{"formula": "CaB2Se4", "sg": "Cccm", "xc": "r2SCAN+rVV10", "formation energy [eV/atom]": -0.8}
{"formula": "KCuZnTe₂", "sg": "I-4m2", "xc": "r2SCAN+rVV10", "formation energy [eV/atom]": -0.6}